Calculated properties

We ran r²SCAN on K2CaSnI6 (space group P21/m) and found that its magnetization M is 0.00 Bohr magnetons per atom.
We ran r²SCAN on La3Ru4Sn4 (space group I-43m) and found that its V/N is 23.7 Å3/atom.
When NbTeI (space group C2/m) is calculated with r2SCAN+rVV10, the V/N is 29.1 Å3/atom.
When TlCuS (space group Pnma) is calculated with HSE06, the calculated bandgap is 0.68 eV.